First-principles data

formula	case	theory	remark	quadrupole coupling constant C_Q of ¹¹⁵In [MHz]	η (EFG)
amorphous-phase InGaZnO$_4$	In atom (bonded to 5 O and 1 H; to 6 O without the defect; 2.08 Å from the defect) at an O vacancy holding one H (charge -1; as H on metal; the missing O was bonded to 3 In and 1 Zn; nearest metals Zn at 1.5 Å, Zn at 1.7 Å, Zn at 1.8 Å, Zn at 2.4 Å and Zn at 3.2 Å)	r²SCAN	such values missed their lab check, which had only other elements; a learned potential made the glass; metals trap two of the electrons, and in HSE06 such forms are almost never as stable as charge +1; includes a lasting rearrangement of the glass	144	0.73